First-principles data

Within HSE, SmTl₉Te₆ (space group I4/m, #87) (remark: 4f levels left out) is found to have a calculated energy band gap of 0.75 eV.
Within HSE, Ti3AsN (space group Cmcm) is found to have a calculated energy band gap of 0.00 eV.
Within r²SCAN, a (001) slab of lisiguangite (PtCuBiS₃) is found to have a specific surface energy of 0.35 J m-2.
In₄CdCu (space group P4/mcc, #124) was studied in r²SCAN+rVV10, where its elongation of the equilibrium crystal habit equals 1, its flatness of the equilibrium crystal habit equals 1.02, its proportion of the equilibrium particle surface occupied by the dominant facet type equals 26 %, its surface energy weighted by Wulff facet area fractions equals 0.698 J m-2, its formation energy E_f of 5 nm NPs equals 0.115 eV per atom and its sphericity of the Wulff shape equals 0.96.
PtFe₂ (space group I4/mmm, #139) was studied in r²SCAN, where its cell volume per atom equals 13.2 Å³ per atom.
V₄Mg₃YO₁₂ (space group P1, #1) was studied in r²SCAN, where its bulk modulus B0 equals 199 GPa.
SnFeLaCaO₆ (space group Pc, #7) was studied in r²SCAN+U, where its largest atomic magnetic moment equals 4.01 Bohr magnetons, its magnetic polarization J equals 0.00 T and its energy change from FM to the most stable non-FM ordering equals -20 meV per magnetic atom.
Within HSE, monoclinic NbInO₄ is found to have a calculated lowest direct bandgap of 4.94 eV and a calculated fundamental gap including spin–orbit effects of 4.81 eV.
NbMoB (space group Cmcm) was studied in RPBE, where its RPBE adsorption energy of O equals -1.73 eV.
Within r²SCAN, Ga₄Fe₃Si (space group P1̄, #2) is found to have a net magnetization of 0.00 μB/atom.
Within r²SCAN, Hg₂Pd₃K (space group P6/mmm, #191) is found to have a net magnetization of 0.00 μB/atom.
the (110) InGd₃Si surface (space group Cmmm, #65) was studied in r²SCAN, where its work function Φ equals 3.38 eV.
HP-Bi₂O₃ was studied in HSE, where its calculated lowest direct bandgap equals 2.63 eV. As measured, Bi2O3 (β, tetragonal, P-421c) has a band gap of 2.58 eV.
Within r²SCAN, the (40-1) surface of Ta4CN (space group C2/m) is found to have a specific surface energy of 2.96 J m-2.
CdAg₂SiSe₄ (space group Pmn2₁, #31) was studied in HSE, where its calculated energy band gap equals 1.46 eV.
the (100) GaZnNi surface (space group P4₂/mmc, #131) (treated as non-magnetic) was studied in r²SCAN, where its work function Φ equals 4.43 eV.